Simulation summary

Ag1 Se4 Si1 Tl1 in I-4, No. 82 was studied in PET-OMAD-S (machine-learned potential) (remark: without LO-TO splitting), where its ω_max(Γ) equals 403 cm^-1.
H7 Rb3 Si1 in P4/mbm, No. 127 was studied in PET-MAD-S 1.6 (machine-learned potential) (remark: without LO-TO splitting), where its ω_max(Γ) equals 1817 cm^-1.
Within PBEsol, Hf3 Rh4 V1 in I4/mmm, No. 139 (remark: without LO-TO splitting) is found to have an ω_max(Γ) of 202 cm^-1.
Within MACE-MPA-0 (machine-learned potential), As3 Rb1 Zn4 in P4/mmm, No. 123 (biaxial ε_∥ = +0.5%, (001) plane) (remark: without LO-TO splitting) is found to have an ω_max(Γ) of 206 cm^-1.
C17H22B10 in P-1, No. 2 (under 1 GPa) was studied in rVV10 (remark: without LO-TO splitting), where its ω_max(Γ) equals 3159 cm^-1.
Within HSE06, Ag1 Al3 Fe2 in P4/mmm, No. 123 (remark: without LO-TO splitting) is found to have an ω_max(Γ) of 367 cm^-1.
Within PBEsol, VMnIrAu in Pmmm (remark: doubtful; without LO-TO splitting) is found to have an ω_max(Γ) of 237 cm^-1.
Within PBEsol, BaCuTeF in P4/nmm (remark: without LO-TO splitting) is found to have an ω_max(Γ) of 245 cm^-1.
Within PET-OMat-S (machine-learned potential), ordered GeSe0.8Te0.2 in Immm, No. 71 (remark: without LO-TO splitting) is found to have an ω_max(Γ) of 163 cm^-1.
ordered InP0.5Sb0.5 in P3m1, No. 156 was studied in PET-MAD-S 1.6 (machine-learned potential) (remark: without LO-TO splitting), where its ω_max(Γ) equals 315 cm^-1.
Pt2 S7 Se3 Sn3 in P3m1, No. 156 was studied in PET-MAD-S 1.6+D3(BJ) (machine-learned potential) (remark: without LO-TO splitting), where its ω_max(Γ) equals 356 cm^-1.
Within PET-MAD-S 1.6+D3(BJ) (machine-learned potential), Ba1 P10 Sn7 in P1, No. 1 (remark: without LO-TO splitting) is found to have an ω_max(Γ) of 346 cm^-1.